First-principles data

In₂AlAsSb₂ in P3m1 (+2% (0001) biaxial strain, out-of-plane dimension fixed) was studied in HSE06, where its strain energy per atom equals 9.256 meV per atom and its average in-plane stress (σxx + σyy)/2 (tensile > 0) equals 2.300 GPa.

Within r²SCAN+SOC, Y₃PdZn₂ in P3̄m1 is found to have a ΔEf of -0.57 eV/atom.

Within HSE06, TiAuAg₂ in I4/mmm (remark: doubtful: it relaxed to a cell whose proportions differ from the given one's by over 8%) is found to have a volume of 17.7 Å^3/atom.

Within RS-DDH, KCs₄CuO₂Se in P4/mmm is found to have a calculated minimum direct band gap of 2.984 eV.

LiTlZrF₆ in P312 was studied in HSE06, where its calculated electronic band gap equals 6.72 eV.

Within PBEsol+SOC, TiMnTe₄ in P3̄m1 (at a pressure of 0.5 GPa) is found to have a magnetic moment of 0.46 μB/atom.

TaO in R3̄m (with the lattice vectors of VO) was studied in LDA+SOC (remark: without LO-TO splitting), where its ω_max(Γ) equals 745 1/cm.

AgIn₅S₄Se₄ in P4̄2m was studied in HSE06, where its calculated minimum direct band gap equals 1.395 eV.